DFT results

CoIr (space group #123) by r2SCAN → maximum local magnetic moment 1.99 Bohr magnetons, μ_0M_s 0.00 T, unsigned degree of spin polarisation at E_F 0.00 %, lowest energy among non-FM spin configurations, referenced to FM -66 meV per magnetic atom